{"formula": "CH3C(C)OH adsorbed on the Ir (100) facet", "xc": "r2SCAN+rVV10//rev-vdW-DF2", "remark": "the same calculation in rev-vdW-DF2 missed its lab check", "E_form (ref. CH4(g), H2O(g), H2(g)) [eV]": 2.13}
{"formula": "non-crystalline In–Ga–Zn oxide with [In]:[Ga]:[Zn] = 1:3:2", "case": "O atom (neighbours Ga at 1.86 Å (which has 3 O), Ga at 1.88 Å (4 O), Zn at 1.96 Å (4 O); 2.74 Å from the defect) at an O vacancy with one H 3.6 Å away (charge 0; as H on metal; the missing O was bonded to 1 Ga and 3 Zn; the metals nearest to the vacant site are Zn at 1.4 Å, Ga at 1.8 Å, Ga at 3.2 Å, Zn at 3.4 Å and Ga at 3.6 Å)", "xc": "LAK on r2SCAN geometries", "remark": "not checked against measurements; a learned potential made the glass; this form is never the stable one in HSE06", "isotropic ¹⁷O hyperfine constant a_iso [MHz]": -57.7, "principal ¹⁷O HFCC (smallest in magnitude) [MHz]": -46.9, "¹⁷O hyperfine tensor eigenvalue of second-largest magnitude [MHz]": -47.2, "principal ¹⁷O hyperfine coupling constant of largest magnitude [MHz]": -79.1}
{"formula": "Hf_Mo near the amorphous HfO2/MoS2 monolayer heterointerface", "case": "monolayer MoS2 side of interface 2, 3.0 Å in, site with 6 S neighbours", "xc": "HSE06+D3(BJ)", "remark": "one site in one model; a broken-symmetry spin state", "U_eff = E(q+1) + E(q−1) − 2E(q) at q = 0 [eV]": 0.53, "U_eff = E(q+1) + E(q−1) − 2E(q) at q = -1 [eV]": 0.49}
{"formula": "α-cristobalite SiO2(101) with 4.9 single silanols per nm²", "case": "band of the rock of CH3 bonded to N (mixed with the rock of CH3 bonded to C; the lower in wavenumber of 2 such; 2 modes per cell) at the reacting site before the step O-Hf(NEtMe)(OH)2* + H2O → O-Hf(OH)3* + HNEtMe (earlier: Hf(NEtMe)4 binds at O-H and loses NEtMe as HNEtMe, then H2O replaces the grafted group's NEtMe with OH, releasing HNEtMe (twice)), 1.6 nm² cell", "xc": "DFT (PBEsol)", "remark": "such values missed their lab check in r2SCAN+rVV10", "intensity-weighted mean harmonic frequency [1/cm]": 1063}
{"formula": "rhombohedral AlF3", "case": "Ar(i)", "xc": "r2SCAN meta-GGA", "remark": "this charge state isn't settled", "d_min(Ar–F), q = +2 [Å]": 2.25}
{"formula": "non-crystalline In–Ga–Zn oxide with [In]:[Ga]:[Zn] = 4:1:1", "case": "O atom (bonded to 1 In and 2 Zn; to 2 In and 2 Zn without the defect; 3.46 Å from the defect) at an O vacancy (charge +2; the missing O was bonded to 4 In; nearest metals In at 2.0 Å, In at 2.3 Å, In at 2.5 Å, In at 2.6 Å and In at 3.1 Å)", "xc": "r2SCAN meta-GGA", "remark": "such values missed their lab check; a learned potential made the glass; includes a lasting rearrangement of the glass", "C_Q(¹⁷O) [MHz]": 4.80, "quadrupole asymmetry parameter η": 0.48}
{"formula": "polar o-phase (Pca21) Hf0.5Zr0.5O2(001) with CoAl(110) top and bottom contacts shorted together", "case": "8 cation planes thick, ordered alloy, CsCl-type CoAl strained to fit the film, abrupt single-domain model, polarization counted from cubic fluorite, polarized from bottom to top, with one O vacancy in the outermost layer at the top interface, one per 79 Å², neutral cell", "xc": "r2SCAN+rVV10", "remark": "not checked against measurements; the electrode is strained by up to 6.9%; the defect may be spread over several sites", "energy of vacancy formation (uncorrected, O2 reservoir at 0 K) [eV]": 4.22, "defect-induced Bader electron gain of the bottom electrode's own atoms": 0.17, "electrons transferred from defect to top-electrode atoms (Bader)": 0.83}
{"formula": "initially bare ZrN(100), after replacing 4.8 N per nm² by 2 O each", "case": "A = 0.84 nm² per surface cell", "xc": "r2SCAN+rVV10", "remark": "a rebuilt layer, which a real surface needn't reach; from a provisional projection", "avg. ICOHP(Zr–N) before modification (intact back bonds, lifted surface Zr bound to 3 added O) [eV]": -3.58, "post-modification average ICOHP of the intact back-bonds to N from a raised surface Zr coordinated to 3 added O [eV]": -4.99}
{"formula": "amorphous Si2N2O surface bearing 1.7 NH2 groups, 3.4 OH groups and 3.4 NH groups per square nanometer", "case": "etch step (*O)2Si(OH)2 + H2O(g) → (*O)Si(OH)3 + *OH (H2O breaking the Si-O back bond, with a neighbouring group of the surface as the proton's relay; once the site has reacted with 1 H2O), surface Si with pre-reaction bonds to O of 1.60, 1.63, 1.63 and 1.63 Å, of which the 1.63 Å one breaks, lateral cell area 1.18 nm²", "xc": "RPBE//r2SCAN+rVV10", "remark": "not checked against measurements; one patch of a glass that a learned potential made; one site of one small amorphous model; the surface is metastable, as it has a lower form", "E_ads of the reactant (negative if bound) [eV]": -0.43, "energy change on forming the product from the separated reactants at the most favourable site identified [eV]": -1.12}
{"formula": "reaction Hf(N(CH3)2)4(NH3)* → Hf(N(CH3)2)4(NH2)* + H* on Hf/N-terminated HfN(100)", "xc": "optB88-vdW//rev-vdW-DF2", "remark": "the same calculation in rev-vdW-DF2 missed its lab check; further bonds break past the saddle", "forward activation barrier from the adsorbed reactant [eV]": 1.49}
{"formula": "reaction ZrCp2Cl* + Al(CH3)3Cl* → Zr(CH3)Cp2Cl* + Al(CH3)2Cl* on Al-terminated D023-ZrAl3(110)", "xc": "optB88-vdW//rev-vdW-DF2", "remark": "the same calculation in rev-vdW-DF2 missed its lab check; a lower minimum lies just before the saddle; only an estimate, as no saddle converged", "reaction barrier referenced to the separately adsorbed reactants [eV]": 1.11}
{"formula": "Ga on As's site near the interface of pseudomorphic In0.5Ga0.5As on InP(001)", "case": "6.7 Å into the In0.5Ga0.5As from interface 1, at a site bonded to 2 Ga + 2 In, Fermi level at the VBM of In0.5Ga0.5As, against α-Ga and grey As", "xc": "r2SCAN meta-GGA", "remark": "one site in one model; not checked against measurements", "E_f (q = 0) [eV]": 2.08, "E_f (q = -1) [eV]": 2.31, "E_f (q = -2) [eV]": 2.88}
{"formula": "amorphous ternary oxide containing gallium and zinc in a mole ratio of 1 to 1", "case": "Zn atom (bonded to 4 O; 2.37 Å from the defect) at interstitial H (charge +1; as a hydroxyl; nearest metals Zn at 2.3 Å, Ga at 2.3 Å, Zn at 2.4 Å, Ga at 2.6 Å and Ga at 2.6 Å)", "xc": "r2SCAN meta-GGA", "remark": "not checked against measurements; a learned potential made the glass; without the cell's charged background, about 0.2 eV higher per unit of positive charge; with the core hole its sign may differ", "ΔEB(Zn 1s, initial state) with respect to the pristine-film Zn average [eV]": 0.21, "initial-state Zn 1s core-level shift (CLS) from the same atom's binding energy in the pristine structure [eV]": 0.05}
{"formula": "InP", "sg": "F-43m", "case": "substitutional O on the P site at a perfect screw dislocation, Burgers vector 1/2⟨110⟩, line along ⟨110⟩, core structure: glide set, reconstructed with a double period, one defect per 16.7 Å of line", "xc": "r2SCAN meta-GGA", "remark": "not checked against measurements", "ε(+1/-1) − E_VBM,bulk at the core [eV]": 0.63, "ε(+1/0) − E_VBM in the bulk [eV]": 0.87}
{"formula": "Cl loss from WOCl4* to give WOCl3* and Cl* on the Si-terminated (112) facet of tetragonal-phase WSi2 already carrying 7.2 H adatoms per nm²", "case": "lateral cell area: 1.24 nm²", "xc": "rev-vdW-DF2", "remark": "this method missed its lab check on clean surfaces' barriers; the layer rearranges into a higher form than its reference, and a lower one may exist; the clean surface was searched harder than the layer; DFT didn't follow the whole path; the clean surface's value is doubtful; it binds differently on the clean surface", "transition-state destabilisation relative to the clean surface, both energies referenced to the gas (positive = less stable) [eV]": 1.17}
{"formula": "ZrO2(-111) (monoclinic, clean surface)", "case": "C atom (in C9H24HfN3; bonded to 3 H and N; one of 3 alike) of the adsorbed product of the step Hf(NEtMe)4 → Hf(NEtMe)3* + NEtMe*, adsorption density 0.75 nm⁻²", "xc": "PBEsol ΔSCF on r2SCAN+rVV10 geometries", "remark": "not checked against measurements; the product may have lower forms", "core-level C 1s binding-energy shift relative to C bonded to 3 H and N in gaseous Hf(NEtMe)4, a mean over 4 such atoms [eV]": -0.22}
{"formula": "non-crystalline In–Ga–Zn oxide with [In]:[Ga]:[Zn] = 2:3:1", "case": "O atom (bonded to 1 In, 1 Ga and 2 Zn at 1.86 to 2.29 Å), non-defective cell, melt-quench realization 5", "xc": "HSE06 on r2SCAN geometries", "remark": "such values missed their lab check; a learned potential made the glass", "C_Q(¹⁷O) [MHz]": 2.01}
{"formula": "polar orthorhombic (Pca21) Hf0.5Zr0.5O2 with Sn on 6.25% of the cation sites", "case": "(111) film at -2% biaxial strain, one quasi-random Hf15Zr15Sn2O64 cell, uniform polarization reversal with the polar and spacer layers swapping roles", "xc": "r2SCAN+rVV10", "transition-state volume per cation [Å^3]": 33.36, "calculated bandgap (at the transition state) [eV]": 4.5}
{"formula": "aqueous-phase scission of the tantalum–oxygen bond in TaO(OH)2-OTaO(OH)2 (a molecular model for Ta2O5) by the F⁻ ion", "case": "explicit solvation by 4 further H2O, 1 mol dm⁻³ etchant, mechanism in which the metal first coordinates the new ligand", "xc": "r2SCAN-D4/SMD//B3LYP-D4", "remark": "this method missed its lab check; the metal has fewer neighbors than in many solids, so may react far more easily than its film; the metal may hold too few waters; ωB97M-V's barriers on metals are below measured ones; forms with a further bridge, which can be much lower, were left out", "maximum Gibbs energy rise from the reactants or any minimum to a later transition state at 25 °C [kJ mol⁻¹]": 55.4, "log10 k (Eyring, per bond, k in s⁻¹, 25 °C, 1 M etchant)": 3.1}
{"formula": "MgCl2(10-14)", "case": "ligand transfer Cl* + HI → I* + HCl, which hands I to a top Mg atom (originally bonded to 5 Cl), 1.56 nm² cell", "xc": "RPBE//r2SCAN+rVV10", "remark": "not checked against measurements; includes a rearrangement after desorption", "energy of the desorbed gaseous product relative to its adsorbed state [eV]": -0.42}
{"formula": "O vacancy close to the Si(001)/Al2O3 interface", "case": "d = 0.5 Å into a-Al2O3 from the lower Si(001) interface (interface 2), site bonded to 1×Al + 1×Si", "xc": "TASK", "remark": "one site in one model; a metastable level in HSE06; includes a wider rearrangement of the stack; not converged with the cell's size; a lower structure may be missing; the same calculation in HSE06 missed its lab check", "Fermi energy relative to the Si VBM at which charge states +2 and +1 are equally stable [eV]": 0.04}
{"formula": "fluorinated monoclinic HfO2(-111), with 18.3 F per nm²", "case": "one impact of a neutral 50 eV Kr atom, incident along the normal, on a line that passes 1.14 Å from F 1.0 Å above the top and 1.30 Å from Hf 0.5 Å below the top, slab at 0 K, at the moment of the greatest force on the projectile", "xc": "r2SCAN molecular dynamics", "remark": "one trajectory, not a mean", "net force on the projectile [eV/Å]": 36.4, "distance from the impinging particle to its closest hafnium neighbor [Å]": 1.86, "projectile depth d below the host's uppermost atom (d < 0 above it) [Å]": -0.54, "E_kin of the projectile [eV]": 17.02}
{"formula": "an antiparallel bilayer of GaSe-type AlS on GaS in AbbA BaaB stacking", "case": "sites lettered from the bottom, anions in capitals, strained to a common lattice", "xc": "optB86b-vdW", "remark": "not checked against measurements", "van der Waals gap (distance between facing atomic planes) [Å]": 3.174, "change in electrostatic potential from the bottom vacuum to the top vacuum [mV]": 17.3, "interlayer shear phonon frequency with the layers treated as rigid [1/cm]": 17.9, "rigid-layer LBM frequency [1/cm]": 36.7}
{"formula": "F-decorated O vacancy near the interface of amorphous HfO2 on amorphous SiO2", "case": "2.0 Å into the a-HfO2 from interface 1", "xc": "r2SCAN meta-GGA", "remark": "one site in one model; the defect moves or rebonds away from this site; a lower structure may be missing; not checked against measurements", "dissociation energy for release of a free F atom, EF = E_VBM of a-HfO2 [eV]": 3.79, "Eb(F) at EF = midgap of a-HfO2 (vs. free F atom, Eb > 0 means bound) [eV]": 6.01}
{"formula": "amorphous ternary oxide containing gallium and zinc in a mole ratio of 1 to 5", "case": "Zn atom (bonded to 5 O; to 4 O without the defect; 3.74 Å from the defect) at interstitial H (charge -1; as a hydroxyl; nearest metals Zn at 2.4 Å, Ga at 2.4 Å, Zn at 2.5 Å, Zn at 2.7 Å and Zn at 2.7 Å)", "xc": "HSE06 on r2SCAN geometries", "remark": "such values missed their lab check; a learned potential made the glass; metals trap two of the electrons, and in HSE06 such forms are almost never as stable as charge +1; includes a lasting rearrangement of the glass", "QCC C_Q for Zn-67 [MHz]": 16.3}
{"formula": "NbSi2", "sg": "P6222", "case": "Cr diffusion via vacancies, Nb-site substitutional–vacancy pair, vacancy also on the Nb site", "xc": "PBEsol on r2SCAN geometries", "remark": "the same calculation in r2SCAN missed its lab check; an upper bound", "activation energy of diffusion at a fixed vacancy concentration [eV]": 4.73}
{"formula": "α-Al2O3", "sg": "R-3c", "case": "Au(i), charge 0, spin 1/2, about C1 symmetry, nucleus: O with 3 Al at 1.80 to 1.90 Å and 1 Au at 2.19 Å, 2.19 Å from the atom with the most spin", "xc": "r2SCAN on HSE06 geometries", "remark": "this charge is never the stable one; in a test radical the isotropic part was over 25% off the all-electron value", "Fermi contact hyperfine coupling a_iso of ¹⁷O [MHz]": -134, "anisotropic part b of the ¹⁷O hyperfine interaction (A∥ = a_iso + 2b) [MHz]": -21.6}
{"formula": "one adsorbed Re atom on an Cu(110) substrate", "xc": "DFT (PBEsol)", "remark": "the same calculation in r2SCAN+rVV10 missed its lab check on barriers; the adatom is metastable, as it's lower once it enters or rearranges the surface; functionals disagree on its spin", "hopping diffusion barrier E_hop along the next-easiest direction after the easiest [eV]": 2.097, "activation barrier for atomic exchange between the adatom and the surface layer [eV]": 0.144}
{"formula": "a-InGaZnO4 at a low density of 4.75 g/cm³", "case": "O atom (bonded to 1 In, 1 Ga and 1 Zn; 2.89 Å from the defect) at an O vacancy (charge 0; the missing O was bonded to 2 In and 1 Ga; nearest metals In at 1.5 Å, Ga at 1.7 Å, Zn at 2.5 Å, In at 2.7 Å and Ga at 3.0 Å)", "xc": "LAK on r2SCAN geometries", "remark": "such values missed their lab check; a learned potential made the glass; includes a lasting rearrangement of the glass", "C_Q(¹⁷O) [MHz]": -2.92}
{"formula": "aqueous [Ga(C2H3O2)3(H2O)3]", "case": "octahedral, singlet, ligand bound by 3 carboxyl O; ligand, in any protonation state: acetate", "xc": "ωB97M-V/SMD//B3LYP-D4 with no outer waters", "minimum WBI of the Ga–O bonds to the ligand's carboxyl donor atoms": 0.45, "largest Wiberg index of the Ga–O bonds to carboxyl donor atoms": 0.46, "lowest Ga–OH2 Wiberg bond index": 0.37, "max Wiberg BO for Ga–aqua bonds": 0.38}
{"formula": "gas-phase ion-pair formation e⁻ + PtCl2(cod) → PtCl(cod)⁺ + Cl⁻ + e⁻", "case": "cod: 1,5-cyclooctadiene", "xc": "PBE0-D3(BJ)//ωB97X-D3(BJ)", "remark": "not checked against measurements", "Eth (thermochemical, 0 K) [eV]": 6.79}
{"formula": "the gas-phase dissociation Hf(allyl)(NMe2)3 → Hf(NMe2)3 + allyl", "xc": "r2SCAN-D4//ωB97X-D3(BJ)", "remark": "not checked against measurements", "0 K bond dissociation energy [eV]": 2.75}